DFT results

compound & space group & method & static k value \\
\hline
HgBi2F8 & C2/m & PBEsol & 25.2 \\